Calculated properties

alpha-quartz silicon(IV) oxide, S–Al complex (S(O)–Al(Si)), charge 0, spin 1/2, about C1 symmetry, nucleus: O with 1 Si at 1.59 Å and 1 Al at 1.71 Å, 2.85 Å from the atom with the most spin by DD-PBE0 on HSE06 geometries => isotropic ¹⁷O hyperfine coupling a -13.4 MHz, axial ¹⁷O hyperfine coupling b (A∥ = a + 2b) -5.57 MHz, quadrupole coupling eQVzz/h of ¹⁷O -3.55 MHz, net spin on the atom (in its Voronoi cell) 0.032 electrons
clean Ir(111) single-crystal surface, ordered monolayer of the carboxylic acid C7H5F9O2 (R-COOH → RCOO* + ½ H2, R = 1H,1H,2H,2H-perfluorohexyl), packing density 2.24 molecules/nm², 1 per supercell by rev-vdW-DF2 (remark: this kind of calculation missed its lab check; such tilts were far too large) => tilt of the tails from the surface normal 65 degrees